Simulation summary

Within HSE06, Ag2Ga2Te3Se (Fmm2) (remark: doubtful: it includes the strain energy of another functional's geometry) is found to have a formation energy of -0.41 eV/atom.
TiSiNbGe3 (C2) was studied in r²SCAN+SOC, where its density of states within about 0.2 eV of the Fermi level equals 0.309 states/eV per atom.
a tetragonal ordered Ba$_{0.5}$Sr$_{0.25}$Ca$_{0.25}$(110) slab (P4mm) (13.5 Å film) was studied in HISS+SOC, where its calculated band gap equals 0.00 eV.
A neutral missing Pd atom (v$_{\mathrm{Pd}}$) (site 3 of 5) in tetragonal NbPd$_{14}$Ag (P4/mmm) (32-atom cell) was studied in r2SCAN, where its mean outward shift of the defect site's first shell of neighbours equals -0.028 Å and its largest shift of a host atom equals 0.036 Å.
Zn6HgMgSeSTe6 (Cm, #8) was studied in HSE06, where its formation energy equals -0.68 eV/atom.
Within HSE06, a hexagonal Zr$_{6}$PdSe$_{2}$(10-10) slab (P-62m) (12.9 Å film) (remark: doubtful: it includes the strain energy of another functional's geometry) is found to have a surface energy of 1.33 J/m2.
Within r2SCAN, orthorhombic CaAu$_{5}$Ga$_{2}$ (Immm) is found to have a formation energy of -0.39 eV/atom.
Within HSE06, the (010) surface of TlCNS (Pbcm) (13.3 Å film) is found to have an electron affinity of 3.31 eV.
A neutral Sb-on-Al antisite defect (Sb$_{\mathrm{Al}}$) (next to 1 As and 3 Sb) in monoclinic GaAl$_{2}$AsSb$_{2}$ (Cm) (36-atom cell) was studied in HSE06, where its calculated widest gap near the Fermi level equals 0.476 eV and its calculated gap between filled and empty levels equals 0.243 eV.
Within r2SCAN, Sc2Rh3Sn2 (R3m) is found to have a density of states within about 0.4 eV of the Fermi level of 0.396 states/eV per atom.
Within r2SCAN, a neutral Au-on-Cs antisite defect (Au$_{\mathrm{Cs}}$) in orthorhombic CsRbAuP (Amm2) (32-atom cell) is found to have a mean outward shift of the defect site's first shell of neighbours of -0.141 Å and a largest shift of a host atom of 1.058 Å.
A neutral missing Mo atom (v$_{\mathrm{Mo}}$) in orthorhombic YMoN$_{3}$ (Ama2) (30-atom cell) was studied in GW (G0W0 from r²SCAN) (remark: doubtful), where its calculated widest gap near the Fermi level equals 1.148 eV.
Sn substituting for Ta in Ba2BiTaO6 (R-3) (1 in 4) was studied in r2SCAN, where its substitution energy equals 6.10 eV.
an orthorhombic Pb$_{3}$Sn$_{2}$SeTe$_{4}$(100) slab (Imm2) (8.9 Å film) was studied in r2SCAN, where its ionization energy equals 4.54 eV.
Within HSE06, Al substituting for Mn (Al$_{\mathrm{Mn}}$) in tetragonal Na$_{2}$MnSnSe$_{4}$ (I-4) (1 in 4) (remark: doubtful: it relaxed to a cell whose proportions differ from the given one's by over 8%) is found to have a calculated widest gap near the Fermi level of 2.066 eV, a calculated gap between filled and empty levels of 0.000 eV, a net spin moment of the cell of 4.25 μB and a largest spin moment on one atom of 4.548 μB.
The (001) surface of V2Al3 (P4132) (8.3 Å film) was studied in HSE06, where its work function equals 4.26 eV.